Compound	Space group	Functional	Result
Ta2Pd9Cu	P4/mmm	r²SCAN	volume 14.9 Å³ per atom
Ca2RhN2	C2/m	r²SCAN	plasma frequency 0.87 eV; rms Fermi velocity 1.64 ×10⁵ m/s; resistivity times mean free path 124 ×10⁻¹⁶ Ω m²; lowest plasma frequency 0.44 eV; highest plasma frequency 1.29 eV; resistivity times mean free path along best axis 63.3 ×10⁻¹⁶ Ω m²